{"formula": "trigonal MnPtTeO6", "sg": "No. 163", "xc": "r2SCAN+U", "maximum phonon frequency [cm^-1]": 676, "mean vibrational frequency [cm^-1]": 390, "Debye temperature from the mean phonon frequency [K]": 748, "maximum phonon gap [cm^-1]": 120, "zero-point energy (ZPE) [meV/atom]": 72.5, "specific heat cv at 298 K [J/g·K]": 0.346}
{"formula": "orthorhombic Ba6Mg7F26", "sg": "No. 71", "xc": "r²SCAN", "maximum phonon frequency [cm^-1]": 583, "highest longitudinal-optic mode frequency at the Brillouin zone centre [cm^-1]": 583, "mean vibrational frequency [cm^-1]": 261, "Debye temperature from the mean phonon frequency [K]": 500, "maximum phonon gap [cm^-1]": 0, "zero-point energy (ZPE) [meV/atom]": 48.5}
{"formula": "tetragonal Cu2FeInSe4", "sg": "No. 121", "xc": "r²SCAN", "remark": "may be too low, without LO-TO splitting", "maximum phonon frequency [cm^-1]": 264}
{"formula": "ZnBeTe2", "sg": "Pmc21", "xc": "r2SCAN+rVV10", "maximum phonon frequency [cm^-1]": 485, "highest longitudinal-optic mode frequency at the Brillouin zone centre [cm^-1]": 485, "mean vibrational frequency [cm^-1]": 201, "Debye temperature from the mean phonon frequency [K]": 386, "maximum phonon gap [cm^-1]": 193, "zero-point energy (ZPE) [meV/atom]": 37.4}
{"formula": "orthorhombic TmCoO3", "sg": "No. 62", "xc": "r2SCAN+U", "maximum phonon frequency [cm^-1]": 702, "highest longitudinal-optic mode frequency at the Brillouin zone centre [cm^-1]": 702, "mean vibrational frequency [cm^-1]": 385, "Debye temperature from the mean phonon frequency [K]": 738, "maximum phonon gap [cm^-1]": 36, "zero-point energy (ZPE) [meV/atom]": 71.5}
{"formula": "η-TiNi3", "sg": "No. 194", "xc": "r²SCAN", "maximum phonon frequency [cm^-1]": 302, "mean vibrational frequency [cm^-1]": 214, "Debye temperature from the mean phonon frequency [K]": 410, "maximum phonon gap [cm^-1]": 0, "zero-point energy (ZPE) [meV/atom]": 39.7, "specific heat cv at 298 K [J/g·K]": 0.406}
{"formula": "orthorhombic PbHo2S4", "sg": "No. 62", "xc": "r²SCAN", "maximum phonon frequency [cm^-1]": 340, "highest longitudinal-optic mode frequency at the Brillouin zone centre [cm^-1]": 340, "mean vibrational frequency [cm^-1]": 163, "Debye temperature from the mean phonon frequency [K]": 312, "maximum phonon gap [cm^-1]": 0, "zero-point energy (ZPE) [meV/atom]": 30.2}
{"formula": "rock-salt SrO", "sg": "No. 225", "xc": "r²SCAN", "maximum phonon frequency [cm^-1]": 470, "highest longitudinal-optic mode frequency at the Brillouin zone centre [cm^-1]": 470, "mean vibrational frequency [cm^-1]": 223, "Debye temperature from the mean phonon frequency [K]": 427, "maximum phonon gap [cm^-1]": 0, "zero-point energy (ZPE) [meV/atom]": 41.4, "experiment": "zone-centre LO phonon 472 cm⁻¹, Debye temperature 437.8 K (rock salt, 298 K, from elastic constants, Hill average of single-crystal elastic constants, ultrasonic pulse)"}